DFT results

Si₄GeC₂Sn (Pm) by PET-MAD-S 1.6 (machine-learned potential) -> Hill shear modulus 66.82 GPa, polycrystalline Young's modulus (Hill) 166.5 GPa, highest phonon frequency at q = 0 for the cell used in the calculation 806.3 cm^-1, ν_VRH 0.246, v_L (polycrystal) 6.869 km s⁻¹, speed of sound (shear waves, polycrystal) 3.988 km s⁻¹
Ga₂PAs(11-20) surface (P3m1), 3.9 Å film by PBE+D4 (remark: doubtful: it includes the strain energy of another functional's geometry) -> surface formation energy 0.76 J/m2
Ti₆CN₅(010) surface (C2/m), 4.5 Å film by r²SCAN -> DOS near E_F (about ±0.2 eV) 0.406 states/eV per atom
SnSi₅C₆(10-10) surface (P31m), 14.3 Å film by GGA-PBE -> CBM depth below vacuum 4.11 eV
Sb4Se3S3 (Pmn21) by PBE+D3 -> electron effective mass m* 0.45 m₀
Al8P3As5 (Cm), neutral As-on-P antisite (site 2 of 3), 32-atom cell, from the pure elements by GGA-PBE -> energy of formation 0.27 eV
ZnCdS₂(11-20) surface (P3m1), 3.9 Å film by PBE0@PBE -> ionisation energy 7.40 eV
In4AsSbP2 (Amm2) by GGA-PBE -> Hill shear modulus 24.73 GPa, polycrystalline Young's modulus (Hill) 63.51 GPa, highest phonon frequency at q = 0 for the cell used in the calculation 282.9 cm^-1, alloy formation enthalpy from the Amm2 parent compounds In₄AsSb₃ and In₄AsP₃ 27.55 meV/atom, ν_VRH 0.284, empirically predicted hardness H_V 3.734 GPa
niobium, (111)-oriented film, about 10 Å thick, with Ti for the outermost Nb by GGA-PBE -> DOS near E_F (about ±0.2 eV) 1.523 states/eV per atom
SnGe₃Si₂N₈ (Pm) by HSE -> calculated widest gap in the density of states around E_F 3.708 eV, calculated energy of the lowest unoccupied state relative to the highest occupied state 3.708 eV
zirconium molybdate (P-3m1), free-standing 2D crystal, 1 layer by r²SCAN+D3(BJ) -> CBM depth below vacuum 5.49 eV
Sn₂CGe (Cm) by RPBE -> DOS near E_F (about ±0.4 eV) 0.129 states/eV per atom
WHfC(11-20) surface (P3m1), 6.2 Å film by GGA-PBE (remark: doubtful: it includes the strain energy of another functional's geometry) -> surface formation energy 2.98 J/m2
tin carbide (P6₃mc), V_Sn (q = 0) (site 2 of 2), under +0.8% of biaxial strain in the (0001) plane, 32-atom cell by HSE (remark: doubtful: the moment doesn't fit the electron count, so bands are partly filled on this k-mesh) -> calculated energy of the lowest unoccupied state relative to the highest occupied state 0.000 eV, total spin magnetic moment of the cell 1.498 Bohr magnetons, max. atomic spin moment m_s 0.394 Bohr magnetons
Al₄CuRu (P4/mmm), Pt_Cu, 12.5% Pt by GGA-PBE -> cell length a 4.306 Å, lattice constant c 5.468 Å, mean dopant-site bond length (CN = 10) 2.629 Å, ΔV_atom/V_atom 0.348 %
BaSrF4 (R-3m), (11-20) surface, 8.6 Å film by PET-MAD-S 1.6 (machine-learned potential) -> surface formation energy 0.53 J/m2
B1 aluminum antimonide by r²SCAN+D4 (remark: doubtful) -> DOS near E_F (about ±0.4 eV) 0.462 states/eV per atom
iron, (110)-oriented film, about 14 Å thick, with Ni for the outermost Fe by GGA-PBEsol -> net magnetic moment μ 1.81 μB per atom
Bi₃Sb₃Se₄Te₅ (Cm) by HSE06@PBE (remark: doubtful: the gap is so narrow that the bands may be crossed or inverted) -> calculated band-gap energy 0.02 eV
Hf₃Ge₃N₈ (R3), Nᵢ (q = 0), 28-atom cell by GGA-PBE -> total spin magnetic moment of the cell 1 Bohr magnetons, max. atomic spin moment m_s 0.357 Bohr magnetons
Nb₂LiNaO₆ (R3m) by GGA-PBEsol (remark: doubtful: the cell and its end members may not have kept one structure) -> alloy formation enthalpy from the R3m parent compounds NaNbO₃ and LiNbO₃ 2.011 meV/atom
C14 MoBe₂ (P6₃/mmc) by GGA-PBEsol -> cell length a 4.422 Å, lattice constant c 7.262 Å; vs experiment: a = 4.43, c = 7.28 Å (MgZn2 type (C14))
body-centered cubic strontium by r²SCAN (remark: doubtful: the average over energy may be far from the value at the Fermi level itself, and can even change the other way) -> DOS near E_F (about ±0.4 eV) 1.374 states/eV per atom
MoWO₆ (Pmn2₁), free-standing 2D crystal, 2 layers by GGA-PBE -> ionisation energy 8.11 eV